Simulation summary

With r²SCAN+rVV10//rev-vdW-DF2, we obtain for SiH(ads) on Rh(100) (supercell area of 1.16 nm²) an average formation energy per adsorbate at a coverage of 0.9 nm⁻², relative to gas-phase SiH4 and H2 of -2.79 eV, an average formation energy per adsorbate at a coverage of 5.2 nm⁻², relative to gas-phase SiH4 and H2 of -2.89 eV, an average formation energy per adsorbate at a coverage of 7.7 nm⁻², relative to gas-phase SiH4 and H2 of -2.86 eV, an average formation energy per adsorbate at a coverage of 10.3 nm⁻², relative to gas-phase SiH4 and H2 of -2.68 eV, an average formation energy per adsorbate at a coverage of 12.0 nm⁻², relative to gas-phase SiH4 and H2 of -2.48 eV and an average formation energy per adsorbate at a coverage of 13.8 nm⁻², relative to gas-phase SiH4 and H2 of -2.25 eV.

With r²SCAN+rVV10//rev-vdW-DF2, we obtain for an adlayer of N(CH3)2 on Al/Cu-terminated θ-CuAl2(101) (1.41 nm² cell) (remark: not checked against measurements; the surface itself rearranges) an average formation energy ΔE_form per adsorbed species at 5.0 adsorbates/nm², with gaseous CH4, NH3 and H2 as references of 1.37 eV and an average formation energy ΔE_form per adsorbed species at 5.7 adsorbates/nm², with gaseous CH4, NH3 and H2 as references of 1.58 eV.

Calculations on an adlayer of atomic Al on Al-terminated D023-ZrAl3(110) (supercell area of 1.47 nm²) with rev-vdW-DF2 (remark: not checked against measurements) yield a mean energy of formation per adsorbate from Al(s) at 0.7 per nm² of 0.01 eV, a mean energy of formation per adsorbate from Al(s) at 2.0 per nm² of 0.01 eV and a mean energy of formation per adsorbate from Al(s) at 16.3 per nm² of -0.01 eV.

Calculations on NH/η2-CuAl(001) (Al/Cu-terminated, b < c < a setting) (supercell area of 1.23 nm²) with rev-vdW-DF2 (remark: not checked against measurements; the surface itself rearranges; lies above a mixture of thinner and denser layers in rev-vdW-DF2) yield an average formation energy per adsorbate at a coverage of 2.4 nm⁻², relative to gas-phase NH3 and H2 of -0.45 eV, an average formation energy per adsorbate at a coverage of 4.1 nm⁻², relative to gas-phase NH3 and H2 of -0.55 eV and an average formation energy per adsorbate at a coverage of 6.5 nm⁻², relative to gas-phase NH3 and H2 of -0.65 eV.

With optB88-vdW//rev-vdW-DF2, we obtain for a layer of adsorbed CN on aluminum-terminated Ni2Al3 (10-11) (supercell area of 1.21 nm²) (remark: not checked against measurements; the surface itself rearranges) an average formation energy ΔE_form per adsorbed species at 9.1 adsorbates/nm², with gaseous CH4, NH3 and H2 as references of 2.23 eV and an average formation energy ΔE_form per adsorbed species at 9.9 adsorbates/nm², with gaseous CH4, NH3 and H2 as references of 2.29 eV.

With RPBE//rev-vdW-DF2, we obtain for H adlayer on the Ir(100) surface (supercell area of 1.19 nm²) an E_f per adsorbate at 0.8 nm⁻² (average, referenced to H2(g)) of -0.51 eV, an E_f per adsorbate at 2.5 nm⁻² (average, referenced to H2(g)) of -0.51 eV, an E_f per adsorbate at 5.0 nm⁻² (average, referenced to H2(g)) of -0.52 eV, an E_f per adsorbate at 7.6 nm⁻² (average, referenced to H2(g)) of -0.52 eV, an E_f per adsorbate at 10.1 nm⁻² (average, referenced to H2(g)) of -0.53 eV and an E_f per adsorbate at 13.4 nm⁻² (average, referenced to H2(g)) of -0.54 eV.